Computed values

Q: What does HSE06 hybrid DFT give for S₄Ti₅ [I4/m, No. 87]?
A: The density of states N(E) averaged over approximately EF ± 0.2 eV is 0.592 states/eV per atom.

Q: What does DFT-LDA give for the (101̄0) Al₃Cu₂NiY₃ surface [P6̄2m, No. 189] (18.0 Å thick)?
A: The density of states N(E) averaged over approximately EF ± 0.2 eV is 0.838 states/eV per atom.

Q: What does DFT (PBEsol) give for the (100) SbZn₂Zr surface [I4̄m2, No. 119] (4.0 Å thick)?
A: The density of states N(E) averaged over approximately EF ± 0.2 eV is 0.600 states/eV per atom.

Q: What does v2-sregTM give for a slab model of the (110) surface of MgPdRhSc (about 11 Å thick, with silver in place of the outermost magnesium)?
A: The density of states N(E) averaged over approximately EF ± 0.2 eV is 0.408 states/eV per atom.

Q: What does HSE06 hybrid DFT give for the (112̄0) AlBaMgPd surface [R3m, No. 160] (4.5 Å thick)?
A: The density of states N(E) averaged over approximately EF ± 0.2 eV is 0.859 states/eV per atom.

Q: What does vdW-DF-cx give for the (100) surface of SrMgAu5 [I-4m2] (14.3 Å film)?
A: The density of states N(E) averaged over approximately EF ± 0.2 eV is 0.299 states/eV per atom.

Q: What does TASK give for Ge₂Ni₂Yb [I4/mmm, No. 139]?
A: The density of states N(E) averaged over approximately EF ± 0.2 eV is 0.569 states/eV per atom.

Q: What does r2SCAN meta-GGA give for the (010) surface of ScCoP [Pnma] (5.6 Å film)?
A: The density of states N(E) averaged over approximately EF ± 0.2 eV is 0.533 states/eV per atom.

Task: estimate the TASK result for Al₂CeZn₂ [I4/mmm, No. 139].
Answer: density of states N(E) averaged over approximately EF ± 0.2 eV 1.226 states/eV per atom, spin polarisation in the vicinity of the Fermi level 78.79 % and maximum spin magnetic moment on a single atom 0.769 μB

Task: estimate the r2SCAN meta-GGA result for Co₄Rh₃ [R3m, No. 160].
Answer: density of states N(E) averaged over approximately EF ± 0.2 eV 1.040 states/eV per atom, spin polarisation in the vicinity of the Fermi level -41.02 % and maximum spin magnetic moment on a single atom 2.171 μB

Task: estimate the DFT (PBEsol) result for the (001) Nb₄O₅ surface [P4₂/nmc, No. 137] (7.2 Å thick).
Answer: density of states N(E) averaged over approximately EF ± 0.2 eV 0.279 states/eV per atom

Task: estimate the DFT (PBEsol) result for the (110) GaMgNiRu surface [F4̄3m, No. 216] (10.5 Å thick) (remark: doubtful).
Answer: density of states N(E) averaged over approximately EF ± 0.2 eV 0.684 states/eV per atom

Task: estimate the DFT (PBEsol) result for a slab model of the (010) surface of MoNiRu (approximately 8 Å thick, indexed in the unit cell of the ordered structure).
Answer: density of states N(E) averaged over approximately EF ± 0.2 eV 1.139 states/eV per atom

Task: estimate the DFT (PBEsol) result for the (112̄0) Ga₂Gd surface [P6/mmm, No. 191] (4.2 Å thick).
Answer: density of states N(E) averaged over approximately EF ± 0.2 eV 1.133 states/eV per atom, spin polarisation in the vicinity of the Fermi level -21.49 % and maximum spin magnetic moment on a single atom 7.107 μB

Q: What does DFT (PBEsol) give for the (100) BiLa₂Rh₂ surface [P4/mbm, No. 127] (7.7 Å thick) (remark: doubtful)?
A: The density of states N(E) averaged over approximately EF ± 0.2 eV is 0.419 states/eV per atom.

Task: estimate the DFT (PBEsol) result for a two-dimensional crystal of Hf₂Te₆Ti [R3̄, No. 148] (2 layers thick) (remark: doubtful: the k-mesh, or the interpolation on it, may be too coarse).
Answer: density of states N(E) averaged over approximately EF ± 0.2 eV 0.387 states/eV per atom

Q: What does r2SCAN meta-GGA give for the (110) Ba₂CaO₆Ru surface [Fm3̄m, No. 225] (8.8 Å thick) (remark: not the ground state)?
A: The density of states N(E) averaged over approximately EF ± 0.2 eV is 0.177 states/eV per atom, the spin polarisation in the vicinity of the Fermi level is 100 % and the maximum spin magnetic moment on a single atom is 1.718 μB.

Q: What does PBEsol+D3 give for the (100) BaSi₂Zn₂ surface [I4/mmm, No. 139] (8.9 Å thick)?
A: The density of states N(E) averaged over approximately EF ± 0.2 eV is 0.244 states/eV per atom.

Task: estimate the DFT (PBEsol) result for the (100) Ga₂MoTa₂ surface [P4/mbm, No. 127] (10.0 Å thick).
Answer: density of states N(E) averaged over approximately EF ± 0.2 eV 0.670 states/eV per atom

Q: What does r2SCAN meta-GGA give for the (101) AlAu₅Mg₄ surface [P4/mmm, No. 123] (12.7 Å thick) (remark: doubtful)?
A: The density of states N(E) averaged over approximately EF ± 0.2 eV is 0.279 states/eV per atom.

Task: estimate the DFT-LDA result for the (110) AgMg₂Ni surface [Fm3̄m, No. 225] (6.7 Å thick).
Answer: density of states N(E) averaged over approximately EF ± 0.2 eV 0.496 states/eV per atom

Task: estimate the DFT-LDA result for the (101̄0) CuInSc surface [P6̄2m, No. 189] (12.7 Å thick).
Answer: density of states N(E) averaged over approximately EF ± 0.2 eV 0.655 states/eV per atom

Q: What does r2SCAN meta-GGA give for the (110) FeMgSc₂ surface [P4/mmm, No. 123] (6.6 Å thick)?
A: The density of states N(E) averaged over approximately EF ± 0.2 eV is 1.198 states/eV per atom.

Q: What does MS-B86bl give for a slab model of the (0001) surface of CoCu₄ (slab thickness ca. 10 Å, Miller indices {111} in the underlying cubic lattice, Ag substitution at the outermost Cu positions)?
A: The density of states N(E) averaged over approximately EF ± 0.2 eV is 0.395 states/eV per atom, the spin polarisation in the vicinity of the Fermi level is -27.88 % and the maximum spin magnetic moment on a single atom is 1.786 μB.

Task: estimate the DFT (PBEsol) result for the (110) CHfN₂Zr₂ surface [I4/mmm, No. 139] (9.1 Å thick).
Answer: density of states N(E) averaged over approximately EF ± 0.2 eV 0.219 states/eV per atom

Q: What does HISS give for In₃MgSr [I4̄m2, No. 119]?
A: The density of states N(E) averaged over approximately EF ± 0.2 eV is 0.214 states/eV per atom.

Q: What does DFT (PBEsol) give for the (001) AsPd₃Se surface [C2/m, No. 12] (19.2 Å thick)?
A: The density of states N(E) averaged over approximately EF ± 0.2 eV is 0.654 states/eV per atom.

Q: What does HSE06 hybrid DFT give for a slab model of the (100) surface of AlCaGaZn₂ (t_film ≈ 10 Å, surface ∥ parent {100}_tet)?
A: The density of states N(E) averaged over approximately EF ± 0.2 eV is 0.330 states/eV per atom.

Task: estimate the BEEF-vdW result for CoHf₅Ru₄ [P4/mmm, No. 123].
Answer: density of states N(E) averaged over approximately EF ± 0.2 eV 0.416 states/eV per atom

Task: estimate the TM result for Nb₃Si₂ [P4/mbm, No. 127].
Answer: density of states N(E) averaged over approximately EF ± 0.2 eV 0.651 states/eV per atom

Q: What does HSE06 hybrid DFT give for the (100) Co₂Ga₂Y surface [P4/nmm, No. 129] (6.0 Å thick)?
A: The density of states N(E) averaged over approximately EF ± 0.2 eV is 0.466 states/eV per atom.

Task: estimate the r2SCAN meta-GGA result for C₄Hf₂MoNb [R3m, No. 160].
Answer: density of states N(E) averaged over approximately EF ± 0.2 eV 0.301 states/eV per atom